| Compound | Symmetry | Case | Method | Remark | Result |
|---|---|---|---|---|---|
| bare β-Si3N4(0001) | - | surface Si atom (bonded to 3 N, and to N of the adsorbate; 0.2 Å below the adsorbate-free surface's top heavy atom; Si-N 1.63 to 1.78 Å, Si-adsorbate N 1.86 Å) beside intact adsorbed SiH2(NHtBu)2, coverage 0.67 per nm² | PBEsol ΔSCF on r2SCAN+rVV10 geometries | its lab check passed, but had no case like this; the surface is metastable, as it has a lower form; partly dissociated, with a bond stretched by over 18%; at best metastable, as a reacted form is lower | Si 2p3/2 core-level binding energy (CLBE, from the surface's pre-adsorption vacuum level, aligned to one measured peak) 106.64 eV; ΔBE(Si 2p3/2) vs. the substrate peak -0.08 eV |
| Si2Cl6 adsorbed on fluorinated bixbyite In2O3(111), with 3.4 bridging F per nm² | - | coverage 0.56 per nm², intact | RPBE-D3//r2SCAN+rVV10 | not checked against measurements; at best metastable, as a reacted form is lower in r2SCAN+rVV10; a bond of the surface opens | ΔE_ads (negative means binding) -0.61 eV |
| intermediate in the gas-phase protonolysis reaction PtF6 + CH3OH → Pt(CH3O)F5 + HF | - | triplet, whose only reacting bonds are the old Pt-F and the new H-F | ωB97M-V//ωB97X-D3(BJ) | not checked against measurements; strong spin-orbit coupling is left out | H(298 K) − ΣH(free reactants, 298 K) -63.6 kJ mol⁻¹ |
| reaction Si3H8* → SiH3SiH2* + SiH3* on Si-terminated IrSi(011) (axes b < a < c) precovered with 2.5 CH2CHCH2 per nm² | - | 1.57 nm² cell | RPBE//rev-vdW-DF2 | not checked against measurements; it may split as it lands | reaction energy relative to isolated adsorbed species, without coadsorbate interactions -1.69 eV |
| surface reaction CH3OH_ads → CH3O_ads + H_ads on Mo(110) with 3.6 × 10¹⁴ cm⁻² of preadsorbed PF3 | - | 1.12 nm² cell | r2SCAN+rVV10//rev-vdW-DF2 | the same calculation in rev-vdW-DF2 missed its lab check on clean surfaces' barriers; any barrier to entering the layer is left out | transition-state energy relative to the gas-phase reactant -0.80 eV |
| C diffusion along the coincidence interface of Rh(111) with N-terminated wurtzite AlN(000-1) | - | matched at 4:3 surface cells, rotated by 30°, AlN strained by -0.1% and -0.1% | r²SCAN | this method missed its lab check; an idealized interface | energy of C in the substitutional position above its ground-state configuration there 0.56 eV; relative energy of interstitial C, referenced to the most stable C state there 0.00 eV |
| NiSi | Pnma | Be migration by the vacancy mechanism, on Si's site, paired with a vacancy of Si, axes b < a < c, rich limits set by the pure elements or spontaneous vacancies, ignoring other compounds | optB86b-vdW on r2SCAN geometries | the same calculation in r2SCAN missed its lab check; diffusion in real samples may be far faster | activation energy for diffusion including vacancy formation in the nickel-rich limit 1.82 eV; activation energy for diffusion including vacancy formation in the silicon-rich limit 2.81 eV |
| Al/Cu-terminated η2-CuAl(001) slab (axes b < c < a) with adsorbed AlCl | - | 1.23 nm² cell | r2SCAN+rVV10//rev-vdW-DF2 | not checked against measurements | mean adsorption energy (per adsorbate, negative for favorable adsorption) at a surface density of 6.5 nm⁻² -2.50 eV; mean adsorption energy (per adsorbate, negative for favorable adsorption) at a surface density of 8.1 nm⁻² -2.40 eV |